First-principles data

When the third intermediate in breaking the Zr-O bond of the ZrO2 model cluster Zr(OH)3-OZr(OH)3 with HF2⁻ ions in water (no further explicit waters, etchant at 1 mol/L, a path on which the metal first binds the new group; at this point: with the bond whole and a new group other than water on the metal) is calculated with B3LYP-D4/C-PCM, the Zr-O distance (bond to the leaving group) is 2.174 Å. When the transition state in the aqueous cleavage of the Zr-O bond of Zr(OSiH3)2(OH)-OSiH3 (a cluster model of a silicate of Zr) by acid hydrolysis with H3O⁺ (3 further explicit waters, etchant at 1 mol/L, hydrolysis; at this point: Zr-O breaks) is calculated with B3LYP-D4/C-PCM, the Zr-O distance (bond to the leaving group) is 3.037 Å and the magnitude of the imaginary frequency is 92 cm-1. When the gas-phase protolysis Zr(N(CH3)2)4 + HCOOH → Zr(N(CH3)2)3(HCOO) + HN(CH3)2 is calculated with ωB97X-D3(BJ), the Zr-O distance (new bond in the first product) is 2.28 Å, the Zr-O Mayer bond order (new bond in the first product) is 0.85, the Hirshfeld charge on the Zr in the first product is 0.67 e, the H-N distance (new bond in the second product) is 1.01 Å and the H-N Mayer bond order (new bond in the second product) is 0.98.